First-principles data

Within MS-PBEl, Hg3Be2Se3Te2 in R3m (at 4 GPa) is found to have a N(E) within ~0.2 eV of EF of 0.366 states/eV per atom. HfFe4Zr in F-43m (under uniaxial strain of +2% in the [001] direction, other dimensions fixed) was studied in r2SCAN+rVV10, where its N(E) within ~0.2 eV of EF equals 0.532 states/eV per atom, its DOS spin polarization near EF equals 3.08 %, its maximum site-projected spin moment equals 2.499 Bohr magnetons, its M_orb for the most magnetic atomic species equals 0.048 Bohr magnetons, its elastic strain energy equals 4.512 meV/atom and its uniaxial stress (+ tensile, − compressive) equals 4.872 GPa. Within BLYP, Ru5InAl4 in P4/mmm is found to have a N(E) within ~0.2 eV of EF of 0.861 states/eV per atom. Mn5Ta in P-62m was studied in r2SCAN, where its N(E) within ~0.2 eV of EF equals 0.555 states/eV per atom, its DOS spin polarization near EF equals 10.29 % and its maximum site-projected spin moment equals 3.776 Bohr magnetons. SrMgAg2In2 in P-3m1 (+1% biaxial strain parallel to (0001)) was studied in TM, where its N(E) within ~0.2 eV of EF equals 0.440 states/eV per atom and its average in-plane stress (σxx + σyy)/2 (tensile > 0) equals 1.202 GPa. HfTi2Mo2N5 in R3m was studied in r2SCAN+SOC, where its N(E) within ~0.2 eV of EF equals 0.506 states/eV per atom. Within PBEsol, MoWPt4 in C2/m (+0.8% biaxial strain in the (100) plane) is found to have a N(E) within ~0.2 eV of EF of 0.573 states/eV per atom, an elastic strain energy of 3.714 meV/atom and an average in-plane stress (σxx + σyy)/2 (tensile > 0) of 4.894 GPa. CeCuCd in P-62m was studied in HSE06, where its N(E) within ~0.2 eV of EF equals 0.669 states/eV per atom, its DOS spin polarization near EF equals 14.11 % and its maximum site-projected spin moment equals 1.033 Bohr magnetons. InAlPSb in P21/m (+1% biaxial strain parallel to (001)) was studied in SG4, where its N(E) within ~0.2 eV of EF equals 0.333 states/eV per atom. Within LDA, AuIn in P4/mmm is found to have a N(E) within ~0.2 eV of EF of 0.365 states/eV per atom and a ⟨vF⟩ of 11.30 10⁵ m/s. WAl5 in R32 (-2% biaxial strain parallel to (10-10)) was studied in HSE06, where its N(E) within ~0.2 eV of EF equals 0.226 states/eV per atom, its elastic strain energy equals 11.00 meV/atom and its average in-plane stress (σxx + σyy)/2 (tensile > 0) equals -5.717 GPa. Within r2SCAN, Ta9Ir in C2/m (under uniaxial strain of +2% in the [010] direction, other dimensions fixed) is found to have a N(E) within ~0.2 eV of EF of 0.861 states/eV per atom, an elastic strain energy of 6.599 meV/atom and a uniaxial stress (+ tensile, − compressive) of 5.939 GPa. Within PBEsol, Rb2CuPo2 in Ibam (+1.5% biaxial strain parallel to (001)) is found to have a N(E) within ~0.2 eV of EF of 0.852 states/eV per atom, an elastic strain energy of 1.551 meV/atom and an average in-plane stress (σxx + σyy)/2 (tensile > 0) of 0.457 GPa. ScTe in P63/mmc (+2% biaxial strain parallel to (0001)) was studied in LDA (VWN), where its N(E) within ~0.2 eV of EF equals 0.638 states/eV per atom. TaAg8 in I4/mmm (+1.6% biaxial strain parallel to (001)) was studied in LDA, where its N(E) within ~0.2 eV of EF equals 0.665 states/eV per atom. CrPt in Pmma was studied in r2SCAN (remark: not the ground state; doubtful), where its N(E) within ~0.2 eV of EF equals 0.739 states/eV per atom, its ⟨vF⟩ equals 3.270 10⁵ m/s, its Voigt–Reuss–Hill shear modulus equals 140.6 GPa, its VRH Young's modulus equals 363.0 GPa, its Poisson's ratio νH in the Hill approximation equals 0.291 and its polycrystalline P-wave velocity equals 5.548 km/s. WAs in I41md was studied in rev-vdW-DF2, where its N(E) within ~0.2 eV of EF equals 0.659 states/eV per atom and its ⟨vF⟩ equals 3.977 10⁵ m/s. Within LDA, TiSb3P in Pm (+2% [010] uniaxial strain) is found to have a N(E) within ~0.2 eV of EF of 0.699 states/eV per atom and a uniaxial stress (+ tensile, − compressive) of 1.609 GPa. Within vdW-DF, PtAu5 in C2/m is found to have a N(E) within ~0.2 eV of EF of 0.312 states/eV per atom. Within SCAN+rVV10, Ti2Fe in I4/mmm (+1% biaxial strain parallel to (110)) is found to have a N(E) within ~0.2 eV of EF of 1.098 states/eV per atom and a ⟨vF⟩ of 2.570 10⁵ m/s. Within PBEsol, In2B2P3As in P3m1 (remark: doubtful: it relaxed to a cell whose proportions differ from the given one's by over 8%) is found to have a N(E) within ~0.2 eV of EF of 0.409 states/eV per atom. Within rVV10, Zr2Fe2RhPdAl2 in P-4m2 (in the Ti2Fe2RhPdAl2 lattice) is found to have a N(E) within ~0.2 eV of EF of 0.490 states/eV per atom. CrNb3C2N2 in P3m1 was studied in HSE06, where its N(E) within ~0.2 eV of EF equals 0.202 states/eV per atom. Co2Ag2Rh3 in Cm was studied in HSEsol (remark: doubtful: the cell isn't fully relaxed), where its N(E) within ~0.2 eV of EF equals 0.425 states/eV per atom, its DOS spin polarization near EF equals -46.15 % and its maximum site-projected spin moment equals 2.295 Bohr magnetons.